When a Zr-on-Ti substitution in TiSi (Pnma) (rich limits from the elemental reference phases or the onset of spontaneous vacancy formation, neglecting secondary compound phases) is calculated with RPBE on r²SCAN geometries (remark: not checked against measurements), the solution energy (Ti-rich, Zr from bulk Zr) is -0.08 eV and the solution energy (Si-rich, Zr from bulk Zr) is -1.56 eV.

We ran RPBE on Sn diffusion in Ir (bulk) (remark: the same calculation in r2SCAN missed its lab check) and found that its energy of the substitutional Sn above the most stable state of Sn there is 0.00 eV and its energy of the pair of substitutional Sn and a vacancy on Ir sites above the most stable state of Sn there is 1.12 eV.

We ran TASK on substitutional C on an O site near the amorphous SiO2/amorphous InGaZnO4 interface (1.2 Å from interface 1 on the amorphous SiO2 side) (remark: one site in one model; one charge is only metastable; the same calculation in HSE06 missed its lab check) and found that its transition level above valence band of amorphous InGaZnO4 (-1/-2) is 3.36 eV.

We ran rev-vdW-DF2 on iPr-dad adsorbed on Al-terminated NiAl(100) (iPr-dad: 1,4-diisopropyl-1,4-diazabutadiene) and found that its shortest bond from adsorbate N to surface Al is 2.04 Å, its shortest bond from adsorbate C to surface Al is 2.02 Å, its longest C-C bond length within the adsorbate is 1.56 Å and its longest C-N bond length within the adsorbate is 1.56 Å.

When an O atom (bonded to 3 Ga; 2.62 Å from the defect) at an O vacancy holding one H (charge -1; as H on metal; the missing O was bonded to 1 In and 2 Ga; nearest metals In at 1.8 Å, Ga at 2.0 Å, Ga at 2.2 Å, Ga at 3.3 Å and Ga at 3.5 Å) in amorphous In-Ga-O with In:Ga = 1:5 is calculated with LAK on r²SCAN geometries (remark: such values missed their lab check; a learned potential made the glass; metals trap two of the electrons, and in HSE06 such forms are almost never as stable as charge +1), the quadrupole coupling C_Q of ¹⁷O is 5.18 MHz.

When interstitial Ar in RhSi (Pnma) (another low-energy configuration, substitutional Ar on the Si sublattice with the ejected Si left off-lattice, Ar with 6 Rh and 1 Si neighbors and 0.51 Å from the closest Si site of the perfect crystal) is calculated with r2SCAN, the shortest Ar-Rh distance is 2.36 Å and the shortest Ar-Si distance is 2.80 Å.

When gas-phase ligand exchange between RuHF4 and AlH3 to form RuH2F3 and AlH2F is calculated with ωB97X-D3(BJ) (ωB97X-V for some structures), the transition-state entropy at 298 K and 1 bar (relative to the separated reactants, quartet path) is -144.5 J/(mol K) and the zero-point contribution to the transition-state enthalpy (relative to the separated reactants, quartet path) is 9.3 kJ/mol.

We ran DD-r²SCAN on Be on Ga's site next to Mg on Ga's site in wurtzite GaN (P63mc) (net spin 1 μB at charge +1 and 0 μB at charge 0) (remark: one charge is never the lowest (negative U); the spin is unsure; such values missed their lab check) and found that its effective phonon energy (charge +1, along the +1/0 configuration coordinate) is 52 meV, its relaxation energy (charge 0, from the geometry of charge +1) is 1.20 eV, its Huang Rhys factor (charge 0, from the geometry of charge +1) is 26, its effective phonon energy (charge 0, along the +1/0 configuration coordinate) is 44 meV and its emission width at 0 K (electron capture at charge +1) is 0.59 eV.

When SiH3SiH2 adsorbed on Ru/Si-terminated CsCl-type RuSi(110) precovered with 6.2 CO per nm² (surface cell area 0.97 nm²) is calculated with rev-vdW-DF2, the net Bader charge on the adsorbate is 0.14 e, the work function change on adsorption is -0.31 eV and the highest harmonic wavenumber of the adsorbate is 2194 cm-1.

We ran HSE06 on interstitial O near the interface of amorphous Al2O3 on bixbyite In2O3(001) (5.0 Å into the amorphous Al2O3 from interface 1, bonded to 2 Al + 1 O at charge 0, bonded to 3 Al at charge -2) (remark: one site in one model; its depth differs with its charge) and found that its net spin moment (charge state -2) is 0.00 μB, its length of the O atom's shortest bond, to Al (charge state -2) is 1.747 Å and its intrinsic atomic orbital (IAO) charge of the O atom (charge state -2) is -0.91 e.

We ran B3LYP-D4/C-PCM with no outer waters on the aqueous [CeO(C2H5NO2)(H2O)5]²⁺ ion (pentagonal bipyramidal, singlet, ligand bound by 1 carboxyl O, protonated at amine N; ligand, in any protonation state: glycinate) and found that its O-H bond length of the most positive H is 0.971 Å, its zero-point energy is 535.6 kJ/mol and its coordination number of Ce is 7.

When nonpolar layered hexagonal AlN in which the layers are held flat, beryllium substitutes for 18.8% of the cations and 6.25% of the nitrogen sites are left empty to compensate (zero pressure, one Al39Be9N45 SQS) is calculated with LDA (remark: not checked against measurements), the energy relative to the wurtzite phase is 144.3 meV per formula unit.